Tl2Ag2TiS4 in I-42m by r2SCAN+rVV10 -> total magnetic moment per atom 0.0 μB/atom